[SevenNet-0 (machine-learned potential)] (010) BaCuSn surface (C2/m, monoclinic), film 8.7 angstroms in thickness: surface energy = 0.63 J m⁻²
[BEEF-vdW] (10-10) CuIn surface (P6/mmm, hexagonal), film 15.3 angstroms in thickness (remark: doubtful: it includes the strain energy of another functional's geometry): surface energy = 0.72 J m⁻²
[LDA] (11-20) MgSc2MnO6 surface (R-3, rhombohedral), film 10.5 angstroms in thickness (remark: doubtful: it includes the strain energy of another functional's geometry): surface energy = 1.61 J m⁻²
[PBEsol] (010) BaScCuTe3 surface (P21/m, monoclinic), film 8.5 angstroms in thickness: surface energy = 0.48 J m⁻²
[HSE06] (110) Sr2PdAg surface (P4/mmm, tetragonal), film 10.6 angstroms in thickness (remark: doubtful: it includes the strain energy of another functional's geometry): surface energy = 0.49 J m⁻²
[r2SCAN] (010) Ca3Ir2Ge4 surface (C2/m, monoclinic), film 8.6 angstroms in thickness: surface energy = 1.03 J m⁻²
[r2SCAN] RuNi4Ga5 (P4/mmm), (110) surface, 8.3 Å film: surface energy = 1.30 J m⁻²
[r2SCAN] (110) Hf3P surface (I-4, tetragonal), film 15.0 angstroms in thickness: surface energy = 2.01 J m⁻²